Calculated properties

| crystal | space group | method | remark | formation energy [eV atom⁻¹] |
|---|---|---|---|---|
| W4Se5Te3 | P3m1 | vdW-DF-C09 | doubtful: it includes the strain energy of another functional's geometry | -0.27 |
| CaBiO3 | P21/c | LDA | doubtful: it includes the strain energy of another functional's geometry | -2.21 |
| Zr2Se3Te | Cm | rVV10 | - | -1.19 |
| La2CuNiRu2Ge4 | C222 | AM05 | doubtful: it includes the strain energy of another functional's geometry | -0.57 |
| trigonal Ta2Nb2CN3 | P-3m1 | GGA-PBEsol | - | -0.99 |
| orthorhombic Ag2InAsSe4 | Aem2 | r²SCAN | - | -0.26 |
| orthorhombic Nb6Mn5Ru | Immm | LDA | doubtful: it includes the strain energy of another functional's geometry | -0.12 |
| tetragonal yttrium orthoniobate | I4_1/a | HSE | - | -3.37 |
| tetragonal CaY8 | I4/mmm | PET-MAD-S 1.6 (machine-learned potential) | - | 0.08 |
| monoclinic Sn3S5Se | Cm | rev-vdW-DF2 | - | -0.48 |
| tetragonal SrB2C2 | P4/mbm | PET-OMat-S (machine-learned potential) | - | -0.32 |
| hexagonal YPt2Sn | P6_3/mmc | SOGGA | doubtful: it includes the strain energy of another functional's geometry | -1.01 |